DFT results

an O-covered Pt monolayer on Pt/Pd(111) was studied in r²SCAN (VASP, free layers: 2, k points: 12, layers: 7), where its O adsorption energy at 1/4 ML equals -1.15 eV.